DFT results

formula; space group; case; method; remark; result
Ti2SiC; R3m; -; r²SCAN; -; "calculated density 4.378 g/cc; ⟨dNN⟩ 2.252 Å; unit-cell parameter a 3.027 Å; c 19.48 Å; average of the 13 shortest interatomic distances from the Si site 2.898 Å"
Cd4SSeTe2; I-42m; -; r2SCAN+D3(BJ); doubtful: it includes the strain energy of another functional's geometry; formation energy from the elements -0.62 eV atom⁻¹
F2KLi; R-3m; -; SCAN+rVV10; -; calculated lowest direct bandgap 5.803 eV
SnCd3SSe3; R3m; at 1.5 GPa; PBEsol+D3(BJ); -; calculated energy band gap 0.00 eV
Ca2Co2CSi; C2/m; -; N12; -; DOS within ~0.4 eV of EF 0.447 states/eV per atom
BaBi2O4; C2/m; -1.2% biaxial strain in the (100) plane; LDA; -; average volume per atom 17.6 Å^3/atom
Al3CuIr; I4mm; -; r²SCAN; -; DOS within ~0.2 eV of EF 0.296 states/eV per atom
In2GaP3; I-4m2; at 4 GPa; r²SCAN; -; relative change in volume ΔV/V0 -4.758 %
PN2F5; P1; at 3 GPa; rVV10; without LO-TO splitting; highest Γ-point phonon frequency 2325 cm^-1
Br4CoLi; I-4; -; GGA-PBEsol; -; "aggregate compressional wave velocity VP 1.851 km s⁻¹; polycrystalline shear wave velocity 1.004 km s⁻¹; Debye temperature ΘD from the average sound velocity 109.0 K"
Zn2SeCl2; P-3m1; -; r2SCAN+D3(BJ); doubtful; hole eff. mass (directional harmonic avg.) 0.424 m_0
CaNa2SSiTe3; Cm; -; r²SCAN; -; "lowest ω_opt(Γ) (< 0 if imaginary) 47.81 cm^-1; orientationally averaged electronic relative permittivity εr,∞ 5.696; static refractive index n(0) averaged over directions 2.386"
GeSb2Se4; R-3m; [0001] axis strained uniaxially by -2.25%; rVV10; -; average volume per atom 26.6 Å^3/atom
SrCoCu2O4; P4/mmm; -; GGA-PBEsol; -; total magnetic moment per atom 0.21 μB/atom
InGa2AlSb3As; Amm2; -; SCAN; doubtful: it includes the strain energy of another functional's geometry; excess enthalpy over a mechanical mixture of Amm2 InGa2AlSb4 and Amm2 InGa2AlAs4 14.25 meV/atom
GePb3S3Se; Pmmm; -; HSE; -; calculated energy band gap 0.31 eV